Task: estimate the LDA result for a (001) superlattice of rock-salt MgO and CaO (1 and 1 cation planes in turn, stress-free) (remark: not checked against measurements).
Answer: energy relative to 0.5 rock-salt MgO + 0.5 rock-salt CaO 314.5 meV per formula unit